Within r2SCAN+SOC, Au on the Zn site (AuZn) in tetragonal MgAgZn2 (I4/mmm) (1 in 16) is found to have a density of states within about 0.4 eV of the Fermi level of 0.261 states/eV per atom.

triclinic Sr4Ca6Pd3Ir (P1) was studied in r2SCAN meta-GGA, where its density of states within about 0.4 eV of the Fermi level equals 0.477 states/eV per atom and its energy of mixing from Sr2Ca3Ir2 and Sr2Ca3Pd2 in the C2/m structure equals -9.948 meV/atom.

Within r2SCAN meta-GGA, Si on the Al site (SiAl) (next to 3 Ir, 2 Ni and 3 Rh) in trigonal IrRhNiAl3 (P3m1) (1 in 18) is found to have a density of states within about 0.4 eV of the Fermi level of 0.492 states/eV per atom.

Within r2SCAN meta-GGA, a neutral H interstitial (H_i) in rhombohedral Zr3Mo3N4 (R32) (40-atom cell) is found to have a density of states within about 0.4 eV of the Fermi level of 0.479 states/eV per atom.

Within r2SCAN meta-GGA, hexagonal pentavanadium trisilicide is found to have a density of states within about 0.4 eV of the Fermi level of 0.866 states/eV per atom.

Nb2W2S7Se (P1) was studied in r2SCAN+D3(BJ), where its density of states within about 0.4 eV of the Fermi level equals 0.448 states/eV per atom.

trigonal LaIr2O6 (P-31m) was studied in DFT-LDA, where its density of states within about 0.4 eV of the Fermi level equals 0.709 states/eV per atom, its spin polarisation near the Fermi level equals -10.40 % and its largest spin moment on one atom equals 0.755 μB.

Within DFT (PBEsol), RaCd2Sb2 (P-3m1) is found to have a density of states within about 0.4 eV of the Fermi level of 0.066 states/eV per atom.

Sb substituting for Mo (site 1 of 3) in Mo3SnS7Te (P3m1) (16.7% Sb) was studied in r2SCAN+rVV10, where its density of states within about 0.4 eV of the Fermi level equals 0.127 states/eV per atom.

A neutral Cr-on-Ir antisite (site 1 of 5) in CrIr5 (Amm2) (36-atom cell) was studied in r2SCAN meta-GGA, where its density of states within about 0.4 eV of the Fermi level equals 0.859 states/eV per atom.

monoclinic Co4Ni5Cu (Cm) was studied in HSE06 hybrid DFT, where its density of states within about 0.4 eV of the Fermi level equals 0.294 states/eV per atom, its spin polarisation near the Fermi level equals -25.90 % and its largest spin moment on one atom equals 2.077 μB.

A neutral Hf-on-Pt antisite (site 1 of 2) in HfPt4Se10 (P-3m1) (45-atom cell) was studied in SOGGA, where its density of states within about 0.4 eV of the Fermi level equals 0.245 states/eV per atom.

monoclinic Ca2IrGaO6 (C2/m) was studied in HSE06 hybrid DFT, where its density of states within about 0.4 eV of the Fermi level equals 0.013 states/eV per atom and its largest spin moment on one atom equals 1.037 μB.

Se on the S site (SeS) (site 4 of 4) in trigonal Nb6InS8 (P3) (6.25% Se) was studied in HSE06 hybrid DFT, where its density of states within about 0.4 eV of the Fermi level equals 0.173 states/eV per atom.

Pt substituting for Ag in La6AuAg (C2/m) (1 in 4) was studied in mBEEF, where its density of states within about 0.4 eV of the Fermi level equals 1.061 states/eV per atom.

hexagonal Ti2Al (P63/mmc) was studied in DFT-LDA, where its density of states within about 0.4 eV of the Fermi level equals 1.132 states/eV per atom.

A neutral Ta vacancy (VTa) (site 1 of 3) in monoclinic Ta3W3Mo (Cm) (28-atom cell) was studied in DFT (PBEsol), where its density of states within about 0.4 eV of the Fermi level equals 0.660 states/eV per atom.

Fe on the Co site (FeCo) (site 1 of 2) in tetragonal MoCo3 (I4/mmm) (16.7% Fe) was studied in DFT-LDA, where its density of states within about 0.4 eV of the Fermi level equals 1.174 states/eV per atom, its spin polarisation near the Fermi level equals -11.99 %, its net spin moment of the cell equals 3.908 μB and its largest spin moment on one atom equals 1.820 μB.

A neutral Si-on-Pt antisite defect (SiPt) (site 4 of 4) in monoclinic TiPt4Pd3Si8 (Pm) (32-atom cell) was studied in LAK, where its density of states within about 0.4 eV of the Fermi level equals 0.350 states/eV per atom.

Within r2SCAN meta-GGA, a neutral Ru vacancy (VRu) in hexagonal TaRuGe (P-6m2) (36-atom cell) is found to have a density of states within about 0.4 eV of the Fermi level of 0.519 states/eV per atom.

Within BEEF-vdW, orthorhombic V3Pd6Cu2Ag (Cmmm) is found to have a density of states within about 0.4 eV of the Fermi level of 0.931 states/eV per atom and an energy of mixing from VPd2Ag and VPd2Cu in the P4/mmm structure of 13.16 meV/atom.

monoclinic Hf10VSnSb4 (C2) was studied in SCAN+rVV10, where its density of states within about 0.4 eV of the Fermi level equals 0.757 states/eV per atom.

Within DFT (PBEsol), Co on the Pt site (CoPt) in monoclinic Pt2Cu3 (C2/m) (1 in 12) is found to have a density of states within about 0.4 eV of the Fermi level of 0.657 states/eV per atom, a spin polarisation near the Fermi level of -18.01 %, a net spin moment of the cell of 2.341 μB and a largest spin moment on one atom of 1.786 μB.

Within TM, vanadium on the Ta site (site 2 of 3) in rhombohedral Ta5Nb2C7 (R-3m) (20% V) is found to have a density of states within about 0.4 eV of the Fermi level of 0.362 states/eV per atom.

Within HSEsol, hexagonal Ta2CN (P-6m2) is found to have a density of states within about 0.4 eV of the Fermi level of 0.390 states/eV per atom.

Within MN15-L, rhombohedral Sr4Pt2Au (R-3m) is found to have a density of states within about 0.4 eV of the Fermi level of 0.545 states/eV per atom.

tetragonal Pd4Cu3As (I4/mmm) was studied in optB88-vdW, where its density of states within about 0.4 eV of the Fermi level equals 0.424 states/eV per atom.

A neutral Ti vacancy in Mg6YTi (P4/mmm) (32-atom cell) was studied in r2SCAN meta-GGA, where its density of states within about 0.4 eV of the Fermi level equals 0.582 states/eV per atom, its spin polarisation near the Fermi level equals -1.68 %, its net spin moment of the cell equals 8.311 μB and its largest spin moment on one atom equals 1.914 μB.

Within HSE06 hybrid DFT, a neutral H interstitial (H_i) in tetragonal CrAl (P4/nmm) (32-atom cell) is found to have a density of states within about 0.4 eV of the Fermi level of 0.302 states/eV per atom.

Within r2SCAN meta-GGA, a neutral Pt vacancy (VPt) (12-fold site) in monoclinic YPt3P (Pm) (30-atom cell) is found to have a density of states within about 0.4 eV of the Fermi level of 0.481 states/eV per atom.

Within HSE06 hybrid DFT, a neutral O vacancy (VO) in trigonal LaIrCoO6 (P312) (27-atom cell) is found to have a density of states within about 0.4 eV of the Fermi level of 0.040 states/eV per atom, a spin polarisation near the Fermi level of -84.58 %, a net spin moment of the cell of 7 μB and a largest spin moment on one atom of 1.329 μB.

A neutral C interstitial (C_i) in orthorhombic Co2PtCu5 (Cmmm) (32-atom cell) was studied in r2SCAN+rVV10, where its density of states within about 0.4 eV of the Fermi level equals 0.483 states/eV per atom, its spin polarisation near the Fermi level equals -38.91 %, its net spin moment of the cell equals 14.04 μB and its largest spin moment on one atom equals 1.956 μB.